Calculated properties

Q: What does r²SCAN+rVV10 give for the (100) face of monoclinic NaSbSe2 in No. 14?
A: The γ_surf is 0.37 J/m^2.

Q: What does r2SCAN give for hexagonal AlTi4O2 in No. 194?
A: The shear elastic modulus is 122 GPa and the Young's modulus E is 299 GPa.

Task: estimate the r2SCAN result for trigonal Zn7CuLi24P4 in No. 156.
Answer: enthalpy of formation -0.41 eV per atom

Q: What does HSE06 give for cubic pyrochlore Ta2Ca2O7?
A: The computed band gap Eg is 3.85 eV.

Q: What does r2SCAN give for monoclinic SnAl2In6ZnN10 in No. 4?
A: The shear elastic modulus is 71 GPa and the Young's modulus E is 184 GPa.

Task: estimate the r2SCAN result for SrCdB8O14 in Pm.
Answer: ρ_calc 4.28 g cm⁻³, energy above the lowest-energy combination of other phases 21 meV atom⁻¹ and cohesive energy per atom 6.44 eV per atom

Q: What does HSE06 give for TlAgS in Pnma?
A: The computed smallest direct band-gap energy Eg,dir is 1.07 eV and the computed fundamental gap including spin–orbit effects is 0.98 eV.

Task: estimate the r²SCAN+rVV10 result for monoclinic HfCu2I6 in No. 7.
Answer: bulk modulus B 14 GPa

Q: What does r2SCAN give for the (10-12) face of trigonal Zr5BaP6 in No. 164?
A: The work function is 3.96 eV.

Q: What does HSE06 give for tetragonal SiS2 in No. 122?
A: The computed smallest direct band-gap energy Eg,dir is 4.01 eV.

Task: estimate the r²SCAN+U result for orthorhombic WVO5 in No. 19.
Answer: ρ_calc 4.67 g cm⁻³

Q: What does r2SCAN give for the (116) face of tetragonal Al4NiSc2Ge2 in No. 139 (NSP calculation)?
A: The work function is 4.19 eV.